## Al1 As1 Ga1 N1 (Pmm2, orthorhombic)
DFT-PBE results
lattice constant a: 3.536 Å
lattice constant b: 3.674 Å
lattice constant c: 5.104 Å
density: 4.649 g/cm³
mean distance to the nearest neighbour: 2.116 Å

## ordered Hf$_{0.6}$Zr$_{0.4}$N (Immm, orthorhombic)
DFT-r2SCAN results
lattice constant a: 3.210 Å
lattice constant b: 4.543 Å
lattice constant c: 16.07 Å
density: 11.17 g/cm³
mean distance to the nearest neighbour: 2.256 Å
shortest distance from N to its first shell of neighbours: 2.236 Å

## H2 O1 Sn2 (C2/m, monoclinic), (010)-plane biaxial strain: +1.5%
rev-vdW-DF2 results
lattice constant a: 9.186 Å
lattice constant b: 7.685 Å
lattice constant c: 4.952 Å
density: 4.872 g/cm³
mean distance to the nearest neighbour: 2.004 Å
shortest distance from Sn to its first shell of neighbours: 1.920 Å

## Bi2 Cl2 I1 P1, sheet
DFT-PBEsol results
lattice constant a: 4.093 Å
lattice constant b: 8.241 Å
mean distance to the nearest neighbour: 2.729 Å
height between the outermost atoms: 8.545 Å

## InGa5Se6 (Cm)
r²SCAN+D3(BJ) results
lattice constant a: 6.582 Å
lattice constant b: 11.40 Å
lattice constant c: 8.385 Å
density: 5.125 g/cm³
mean distance to the nearest neighbour: 2.462 Å
β of the conventional cell: 105.1 °

## Ge1 Sb1 Sc1 Te4 (Cmme, orthorhombic), (001)-plane biaxial strain: +0.8%
DFT-PBE results
lattice constant a: 8.530 Å
lattice constant b: 11.93 Å
lattice constant c: 8.539 Å
density: 5.733 g/cm³
mean distance to the nearest neighbour: 2.983 Å
shortest distance from Sc to its first shell of neighbours: 2.981 Å

## F9 Ni2 O3 V2 (C2, monoclinic)
PBE+U results
lattice constant a: 9.205 Å
lattice constant b: 5.289 Å
lattice constant c: 9.507 Å
β of the conventional cell: 107.7 °

## N3 Nb1 Ti2 (P$\bar{3}$m1, trigonal)
DFT-PBE results
lattice constant a: 3.034 Å
lattice constant c: 7.524 Å
density: 6.386 g/cm³
mean distance to the nearest neighbour: 2.137 Å